| Compound | Space group | Theory | Remark | Result |
|---|---|---|---|---|
| La2RhZn2 | C2/m | r2SCAN | - | width of the photon-energy range with hyperbolic dispersion 0.00 eV; average interband ε₂ between 800 and 2500 nm 42 |
| PtSe2O5 | C2/c | r²SCAN+rVV10 | - | Pugh ratio (K/G) 1.87; P-wave velocity VP 2.76 km/s; transverse sound velocity 1.54 km/s; average acoustic velocity 1.72 km/s; TD 210 K; minimum lattice thermal conductivity κ_min 0.55 W m-1 K-1 |
| Ni5RhPt6 | Immm | r2SCAN | - | N_3d(EF) of Ni in states/(eV·Ni atom) 1.04; N_4d(EF) of Rh in states/(eV·Rh atom) 1.05; N_5d(EF) of Pt in states/(eV·Pt atom) 0.54 |
| Rb3DyTa2O8 | P-3m1 | r²SCAN shifted to the HSE06 gap | 4f levels left out | direct absorption edge (α = 1 μm⁻¹) 6.21 eV; computed optical absorption onset relative to Eg 0.33 eV; direct absorption edge (α = 10 μm⁻¹) 6.76 eV; α_dir(589 nm) 0.00 per μm; photovoltaic efficiency limit of a 0.5 μm film from direct optical transitions 0.0 % |
| Mn2CoB2 | Cmmm | r2SCAN | - | interband ε2 at 0.5 eV 50; interband ε2 at 0.75 eV 42; interband ε2 at 1 eV 36; interband ε2 at 1.25 eV 27; interband ε2 at 1.5 eV 22; interband ε2 at 2 eV 18 |
| FeSeS | P21/c | r2SCAN | - | EFG Vzz (Fe) -2.64 ×10²¹ V/m²; quadrupole asymmetry parameter for iron 0.84; EFG Vzz (Se) 33.0 ×10²¹ V/m²; quadrupole asymmetry parameter for selenium 0.27; EFG Vzz (S) 14.0 ×10²¹ V/m²; quadrupole asymmetry parameter for sulfur 0.24 |
| Ti6NbMo2 | P-3m1 | r2SCAN | - | reflectance (λ = 450 nm) 52 %; reflectance (λ = 550 nm) 56 %; reflectance (λ = 633 nm) 60 %; reflectance (λ = 650 nm) 61 % |
| LaMg2In2 | I4/mmm | r2SCAN | - | N_5d(EF) of La in states/(eV·La atom) 0.72; N_4f(EF) of La in states/(eV·La atom) 0.058; N_5s(EF) of In in states/(eV·In atom) 0.013; N_5p(EF) of In in states/(eV·In atom) 0.29 |
| ZrMnGe2 | Pbam | r2SCAN | - | elastic constant C11 186 GPa; elastic constant C12 7.0 GPa; elastic constant C13 68.1 GPa; elastic constant C22 154 GPa; elastic constant C23 65.5 GPa; elastic constant C33 249 GPa |
| BaTcH9 | P63/mmc | r²SCAN shifted to the HSE06 gap | - | refractive index n (λ → ∞) 1.95; high-frequency dielectric constant 3.81; refractive index at a wavelength of 589 nm 2.00; double refraction at long wavelengths 0.059; double refraction for 589 nm light 0.068; V-number 29 |
| C15H18N2O | P1 | r²SCAN+rVV10 | - | mean C Bader volume 9.8 Å^3; mean H Bader volume 6.6 Å^3; mean O Bader volume 12.8 Å^3; mean N Bader volume 12.5 Å^3 |
| ordered YTe0.2S0.8 | C2/m | r2SCAN | - | plasma frequency ωp 4.15 eV; vF,rms 5.84 ×10⁵ m/s; ρλ 17.7 ×10⁻¹⁶ Ω m²; smallest intraband plasma frequency 3.41 eV; largest intraband plasma frequency 4.55 eV; resistivity–mean free path product along the best axis 15.2 ×10⁻¹⁶ Ω m² |
| Cs3Mo2I9 | P63/mmc | r²SCAN+U+rVV10 | - | ΔE to next VB (same spin) 0.00 eV |
| C8H11Cl2NPtSe | P-1 | r²SCAN+rVV10 | - | electron effective mass m* 2.80 m_e |
| Rb2Li2PuSe4 | C2/m | r²SCAN+rVV10 | - | density of states effective mass for electrons 8.5 m_e; effective DOS Nc (T = 300 K) 6.2e+20 cm^-3; spacing of the two lowest conduction bands in the spin channel of the CBM 0.02 eV; mh* 1.7 m_e; valence band DOS mass 2.2 m_e; valence-band effective DOS at 300 K 8.1e+19 cm^-3 |
| Y3AlTiS7 | P63 | r2SCAN | - | average volume per atom 20.8 Å3/atom |